First-principles data

Formula  Symmetry  Method  Formation enthalpy [eV/atom]
La3CoC3  P4/mmm  PBEsol  0.12